DFT results

r2SCAN+U predicts that monoclinic CuMgFeO3 [P2_1/c, monoclinic] has a ρ_calc of 4.94 g/cm3 and a decomposition energy ΔEd (compound minus competing phases) of 28 meV per atom. r²SCAN gives LiTaSi2N4 [P63/mmc] a ρ_calc of 6.36 g/cm3, a decomposition energy ΔEd (compound minus competing phases) of 240 meV per atom, an atomization energy per atom of 5.84 eV per atom and a density of states at the Fermi level of 0.06 per eV per atom. r²SCAN predicts that orthorhombic Ru15O32 [Fmmm, orthorhombic] has a ρ_calc of 6.67 g/cm3, a decomposition energy ΔEd (compound minus competing phases) of 8 meV per atom, an atomization energy per atom of 5.08 eV per atom and a density of states at the Fermi level of 0.34 per eV per atom. r2SCAN+U gives monoclinic Cs4AgCu4ZnHf2F24 [C2/m, monoclinic] a ρ_calc of 4.72 g/cm3 and a decomposition energy ΔEd (compound minus competing phases) of 13 meV per atom. r2SCAN+rVV10 predicts that monoclinic YMnTe3 [P2_1/m, monoclinic] has a ρ_calc of 6.32 g/cm3, a decomposition energy ΔEd (compound minus competing phases) of 86 meV per atom, an atomization energy per atom of 4.06 eV per atom and a density of states at the Fermi level of 0.12 per eV per atom. r²SCAN gives La2NbO4 [Cm] a ρ_calc of 6.64 g/cm3, a decomposition energy ΔEd (compound minus competing phases) of 96 meV per atom, an atomization energy per atom of 6.87 eV per atom and a density of states at the Fermi level of 0.12 per eV per atom. r²SCAN predicts that Mo2CrNi3Si3 [Pnma] has a ρ_calc of 7.45 g/cm3, a decomposition energy ΔEd (compound minus competing phases) of 6 meV per atom, an atomization energy per atom of 5.22 eV per atom and a density of states at the Fermi level of 0.53 per eV per atom. r²SCAN predicts that monoclinic ScGaSiO5 [C2/m, monoclinic] (no spin) has a ρ_calc of 3.55 g/cm3 and an atomization energy per atom of 6.17 eV per atom. r²SCAN gives monoclinic Cu3MoO3 [C2/m, monoclinic] (no spin) a ρ_calc of 6.16 g/cm3, an atomization energy per atom of 4.84 eV per atom and a density of states at the Fermi level of 0.142 per eV per atom. r2SCAN+rVV10 gives trigonal Cu2ReCl6 [P-3, trigonal] a ρ_calc of 4.54 g/cm3, a decomposition energy ΔEd (compound minus competing phases) of 34 meV per atom and an atomization energy per atom of 3.47 eV per atom. r2SCAN+U+rVV10 gives monoclinic Cr2SnO5 [Cc, monoclinic] a ρ_calc of 5.83 g/cm3 and a decomposition energy ΔEd (compound minus competing phases) of 86 meV per atom. r2SCAN+rVV10 predicts that monoclinic In4WO5 [P2_1/c, monoclinic] has a ρ_calc of 7.14 g/cm3, a decomposition energy ΔEd (compound minus competing phases) of 50 meV per atom, an atomization energy per atom of 4.87 eV per atom and a density of states at the Fermi level of 0.12 per eV per atom. r2SCAN+rVV10 predicts that orthorhombic La2PdS5 [Pnma, orthorhombic] has a ρ_calc of 5.05 g/cm3, a decomposition energy ΔEd (compound minus competing phases) of 179 meV per atom and an atomization energy per atom of 5.11 eV per atom. r²SCAN predicts that rhombohedral CaFe2O4 [R-3m, rhombohedral] has a ρ_calc of 4.15 g/cm3, a decomposition energy ΔEd (compound minus competing phases) of 63 meV per atom and an atomization energy per atom of 5.35 eV per atom. Experiment gives CaFe2O4 (Pnma) a density of 4.68 g/cm³. r2SCAN+rVV10 gives GeS4 [P1] a ρ_calc of 2.48 g/cm3, a decomposition energy ΔEd (compound minus competing phases) of 17 meV per atom and an atomization energy per atom of 3.50 eV per atom. r²SCAN gives orthorhombic YTi3N5 [Pbam, orthorhombic] a ρ_calc of 5.03 g/cm3, a decomposition energy ΔEd (compound minus competing phases) of 74 meV per atom and an atomization energy per atom of 6.39 eV per atom. r²SCAN gives monoclinic Sr2VO4F [C2/c, monoclinic] a ρ_calc of 3.91 g/cm3, a decomposition energy ΔEd (compound minus competing phases) of 32 meV per atom and an atomization energy per atom of 5.89 eV per atom. r²SCAN predicts that monoclinic Cs3Au3Bi2 [C2/c, monoclinic] has a ρ_calc of 7.00 g/cm3, a decomposition energy ΔEd (compound minus competing phases) of 43 meV per atom and an atomization energy per atom of 2.53 eV per atom. r²SCAN gives triclinic InTiO [P1, triclinic] a ρ_calc of 6.22 g/cm3, an atomization energy per atom of 5.12 eV per atom and a density of states at the Fermi level of 0.27 per eV per atom. r²SCAN gives ScMn2Al [I4/mmm] a ρ_calc of 4.65 g/cm3, a decomposition energy ΔEd (compound minus competing phases) of 88 meV per atom, an atomization energy per atom of 3.74 eV per atom and a density of states at the Fermi level of 0.70 per eV per atom. r²SCAN gives tetragonal ScMg2Si2 [P4/mbm, tetragonal] a ρ_calc of 2.55 g/cm3, a decomposition energy ΔEd (compound minus competing phases) of 260 meV per atom, an atomization energy per atom of 3.57 eV per atom and a density of states at the Fermi level of 0.42 per eV per atom. r2SCAN+rVV10 predicts that monoclinic Co3P4 [P2_1/m, monoclinic] (no spin) has a ρ_calc of 5.66 g/cm3, an atomization energy per atom of 4.56 eV per atom and a density of states at the Fermi level of 0.468 per eV per atom. r2SCAN+rVV10 gives Rb10MnGa3Al6O20(OH)4 [P1] a ρ_calc of 3.89 g/cm3, a decomposition energy ΔEd (compound minus competing phases) of 29 meV per atom and an atomization energy per atom of 4.78 eV per atom. r²SCAN predicts that Be3Al2C3 [R3m] has a ρ_calc of 2.93 g/cm3, a decomposition energy ΔEd (compound minus competing phases) of 106 meV per atom and an atomization energy per atom of 5.33 eV per atom.